DFT results

We ran DFT-PBEsol on the band of the rock of CH3 bonded to Si (the highest in wavenumber of 3 such; one mode per cell) at the reacting site after the step O-H* + HfCl4 → O-HfCl3* + HCl on (101) face of α-cristobalite SiO2 bearing 2.4 –OSi(CH3)3 and 2.4 –OH groups per square nanometer (1.6 nm² cell) (remark: not checked against measurements; one of several forms of this termination; the product may have lower forms) and found that its absolute IR intensity A per cell (E-field perpendicular to the surface) is 9.3 km/mol.